Simulation summary

At the LAK on r2SCAN geometries level, a Zn atom (neighbours O at 1.93, 1.96, 2.02 and 2.07 Å; nearest metal In at 2.86 Å; 4.72 Å from the defect) at an O vacancy with one H 2.4 Å away (charge 0; as H on metal; the missing O was bonded to 2 In and 2 Zn; the metals nearest to the vacant site are In at 1.8 Å, In at 2.0 Å, In at 2.5 Å, Zn at 2.5 Å and Zn at 2.8 Å) in amorphous In-Ga-Zn-O (In:Ga:Zn = 5:1:6) (remark: not checked against measurements; a learned potential made the glass; it may ionize in a larger cell; the isotropic part lacks core polarization; this form is never the stable one in HSE06) shows an isotropic ⁶⁷Zn hyperfine coupling constant of 13.4 MHz, a zinc-67 principal hyperfine parameter A of smallest magnitude of 12.6 MHz, an intermediate-magnitude principal value of the ⁶⁷Zn hyperfine tensor of 12.9 MHz and a principal value of A(⁶⁷Zn) with the largest magnitude of 14.8 MHz.
According to LAK on r2SCAN geometries, a Zn atom (neighbours O at 1.85, 1.87 and 2.04 Å; nearest metal Zn at 2.87 Å; 2.71 Å from the defect) at an O vacancy holding one H (charge 0; as H on metal; the missing O was bonded to 4 Zn; nearest metals Zn at 1.9 Å, Zn at 2.1 Å, Zn at 2.1 Å, Zn at 2.7 Å and Zn at 3.3 Å) in amorphous In-Zn mixed oxide with a molar In-to-Zn ratio of 1:3 (remark: not checked against measurements; a learned potential made the glass; the structure isn't a minimum in HSE06; it may ionize in a larger cell; the isotropic part lacks core polarization; this form is never the stable one in HSE06) has an isotropic ⁶⁷Zn hyperfine coupling constant of 87.0 MHz, a zinc-67 principal hyperfine parameter A of smallest magnitude of 77.0 MHz, an intermediate-magnitude principal value of the ⁶⁷Zn hyperfine tensor of 82.0 MHz and a principal value of A(⁶⁷Zn) with the largest magnitude of 102 MHz.
According to LAK on r2SCAN geometries, a Zn atom (neighbours O at 1.93, 1.95 and 1.96 Å; nearest metal Zn at 2.86 Å; 1.76 Å from the defect) at an O vacancy (charge +1; the missing O was bonded to 2 Ga and 2 Zn; nearest metals Zn at 1.8 Å, Zn at 1.8 Å, Ga at 2.1 Å, Ga at 2.4 Å and Ga at 3.5 Å) in amorphous Ga-Zn mixed oxide with a molar Ga-to-Zn ratio of 2:1 (remark: not checked against measurements; a learned potential made the glass; the isotropic part lacks core polarization; this form is never the stable one in HSE06) has an isotropic ⁶⁷Zn hyperfine coupling constant of 87.0 MHz, a zinc-67 principal hyperfine parameter A of smallest magnitude of 79.0 MHz, an intermediate-magnitude principal value of the ⁶⁷Zn hyperfine tensor of 81.0 MHz and a principal value of A(⁶⁷Zn) with the largest magnitude of 100 MHz.
At the r2SCAN meta-GGA level, a Zn atom (neighbours O at 1.95, 1.96, 1.99 and 2.05 Å; nearest metal Zn at 2.82 Å; 4.84 Å from the defect) at an O vacancy with one H 3.3 Å away (charge 0; as H on metal; the missing O was bonded to 4 Zn; the metals nearest to the vacant site are In at 1.8 Å, Zn at 2.0 Å, Zn at 2.1 Å, In at 2.5 Å and Zn at 3.4 Å) in amorphous In-Zn oxide (In:Zn = 1:5) (remark: not checked against measurements; a learned potential made the glass; it may ionize in a larger cell; the isotropic part lacks core polarization; this form is never the stable one in HSE06) shows an isotropic ⁶⁷Zn hyperfine coupling constant of 14.1 MHz, a zinc-67 principal hyperfine parameter A of smallest magnitude of 13.2 MHz, an intermediate-magnitude principal value of the ⁶⁷Zn hyperfine tensor of 13.5 MHz and a principal value of A(⁶⁷Zn) with the largest magnitude of 15.6 MHz.